## C15 NbCr2 (Fd-3m), Cd atom occupying a Cr lattice site, site fraction 1/16
r²SCAN results
ΔE_sub: 1.59 eV

## Sr3Nb2O7 (I4/mmm), vanadium atom occupying a Nb lattice site, site fraction 1/4
optB88-vdW results
remark: doubtful: it includes the strain energy of another functional's geometry
ΔE_sub: -0.24 eV

## TiW7 (P4/mmm), Hf atom occupying a Ti lattice site, site fraction 1/4
r2SCAN+SOC results
ΔE_sub: 0.61 eV

## Ti2Ni3Si4 (P2_1/c), Hf atom occupying a Ti lattice site, site fraction 1/8
r2SCAN+SOC results
remark: doubtful: it includes the strain energy of another functional's geometry
ΔE_sub: -0.15 eV

## RbSnBi (P6_3mc), Ga atom occupying a Sn lattice site, site fraction 1/8
mBEEF results
remark: doubtful: it includes the strain energy of another functional's geometry
ΔE_sub: 0.55 eV

## GaBP2 (Pmc2_1), Hg atom occupying a Ga lattice site, site fraction 1/8
r2SCAN+SOC results
ΔE_sub: 1.82 eV

## TaTi5O12 (C2/m), N substituting for O (site 2 of 5), 1 in 24
PBEsol results
ΔE_sub: 3.01 eV

## In8N3As5 (I-4m2), Se atom occupying an As lattice site (site 1 of 2), site fraction 1/10
PBEsol results
ΔE_sub: -0.99 eV

## Au3Ag2Zn2 (C2/m), Cu atom occupying a Zn lattice site, site fraction 1/8
HSE06 results
remark: doubtful: it includes the strain energy of another functional's geometry
ΔE_sub: 0.40 eV

## NbIr (Pmma), Mo atom occupying a Nb lattice site (site 2 of 2), site fraction 1/12
OFR2 results
remark: doubtful: it includes the strain energy of another functional's geometry
ΔE_sub: 0.41 eV

## InGa5P3As3 (P3m1), Pb atom occupying an In lattice site, site fraction 1/4
PBEsol results
ΔE_sub: 1.35 eV

## eta-carbide-type Ti3Cu3O, Cl atom occupying an O lattice site, site fraction 1/4
optPBE-vdW results
remark: doubtful: it includes the strain energy of another functional's geometry
ΔE_sub: 4.94 eV

## Ti6IrPd (Pm-3), Co atom occupying an Ir lattice site, site fraction 1/4
r2SCAN+rVV10 results
ΔE_sub: 2.20 eV

## Zn2SnSe4 (I-4), Pb substituting for Sn, 1 in 5
vdW-DF results
remark: doubtful: it includes the strain energy of another functional's geometry
ΔE_sub: 0.71 eV

## wurtzite-stannite copper zinc silicon selenide, Mn atom occupying a Si lattice site, site fraction 1/4
r²SCAN results
ΔE_sub: -0.15 eV

## Pd2AuSe3 (P-3m1), Bi atom occupying an Au lattice site, site fraction 1/6
PBEsol results
ΔE_sub: -1.11 eV

## RbLaTl2Br6 (R3), Ba atom occupying a Rb lattice site, site fraction 1/4
r²SCAN results
ΔE_sub: 0.41 eV

## Ru2Al3 (I4/mmm), Bi atom occupying an Al lattice site (next to 6 Al and 8 Ru), site fraction 1/15
r²SCAN results
ΔE_sub: 3.01 eV

## YbMnSb2 (P4/nmm), Cd atom occupying a Sb lattice site (8-fold site), site fraction 1/16
r²SCAN results
remark: doubtful
ΔE_sub: 0.76 eV

## PdAl (P2_13), Hf atom occupying a Pd lattice site, site fraction 1/16
LDA results
remark: doubtful: it includes the strain energy of another functional's geometry
ΔE_sub: 2.41 eV

## LaNbO4 (I41/a), Re substituting for Nb, 1 in 8
vdW-DF2 results
remark: doubtful: it includes the strain energy of another functional's geometry
ΔE_sub: 5.28 eV

## A15 Nb3Au, Sc atom occupying an Au lattice site, site fraction 1/8
PET-MAD-S 1.6 (machine-learned potential) results
ΔE_sub: 0.85 eV

## ordered Cs2S0.5Se0.5 (R-3m), Te atom occupying a S lattice site, site fraction 1/4
r²SCAN results
ΔE_sub: 0.11 eV

## CaAgRhH6 (F-43m), Mn atom occupying a Rh lattice site, site fraction 1/4
WC results
remark: doubtful: it includes the strain energy of another functional's geometry
ΔE_sub: 2.18 eV

## ordered In0.875Al0.125P0.5As0.5 (Cm), Se atom occupying a P lattice site (site 2 of 4), site fraction 1/12
PBEsol results
remark: doubtful
ΔE_sub: -0.03 eV

## Zr3SiO8 (I-42m), S atom occupying an O lattice site (4-fold site), site fraction 1/32
PBEsol results
ΔE_sub: 4.32 eV

## TaRuRhGa (I-4m2), Ge atom occupying a Ga lattice site, site fraction 1/8
r²SCAN results
ΔE_sub: 0.60 eV

## Pd2Si (P31m), W substituting for Si (site 2 of 2), 1 in 9
optB88-vdW results
remark: doubtful: it includes the strain energy of another functional's geometry
ΔE_sub: 2.56 eV

## ZrNi6Al (P4/mmm), Cu atom occupying a Ni lattice site (next to 4 Al and 8 Ni), site fraction 1/24
HSE06 results
ΔE_sub: -0.22 eV

## ordered Cd0.5Hg0.5Te (I-42d), Au atom occupying a Cd lattice site, site fraction 1/8
r²SCAN results
ΔE_sub: 1.47 eV

## hafnium trisulfide (HfS3) (P2_1/m), Mo atom occupying a Hf lattice site, site fraction 1/8
SCAN results
remark: doubtful: it includes the strain energy of another functional's geometry
ΔE_sub: 3.88 eV

## Ca5ZnO6 (C2/m), Na substituting for Ca (site 3 of 3), 1 in 20
PBEsol results
ΔE_sub: 4.60 eV